{"compound": "NiH₆C₄O₆", "space_group": "P2₁/c, #14", "method": "r²SCAN+rVV10", "maximum local magnetic moment [μB]": 1.66, "volume magnetization μ_0M [T]": 0.00, "energy change from FM to the most stable non-FM ordering [meV per magnetic atom]": -17}
{"compound": "V₆GeP(312) surface", "space_group": "Pm3̄, #200", "method": "r2SCAN", "γ_surf [J m⁻²]": 2.59}
{"compound": "Li₂LaZn₂Si₂", "space_group": "R3̄m, #166", "method": "r2SCAN", "total magnetic moment per atom [μB per atom]": 0.00}
{"compound": "phenakite (Be₂SiO₄)", "observed": "density 2.98 g/cm³ (phenacite)", "method": "r²SCAN+rVV10", "ρ [g/cc]": 2.98, "formation energy with respect to competing phases [meV atom⁻¹]": -19, "cohesive energy [eV/atom]": 6.48}
{"compound": "RbZr5Te8", "space_group": "C2/m", "method": "r²SCAN+rVV10", "cell volume per atom [Å³/atom]": 29.7}
{"compound": "BiFeO₄", "space_group": "I4₁md, #109", "system": "transition: Néel", "method": "HSE06 fit to orders", "mean-field T_N from exchange constants fitted to magnetic orderings in HSE06 [K]": 302, "HSE06 Weiss constant from a fit to ordered spin states [K]": -433, "HSE06 spin-wave bandwidth from exchange constants fitted to magnetic orderings [meV]": 32, "magnon velocity from HSE06 energy mapping [km/s]": 9.7}
{"compound": "ordered In₀.₇₅Al₀.₂₅N(110) surface", "space_group": "I4̄2m, #121", "method": "r2SCAN", "γ_surf [J m⁻²]": 1.74}
{"compound": "MnFeB(100) surface", "space_group": "C2/m, #12", "method": "r2SCAN", "WF [eV]": 3.92}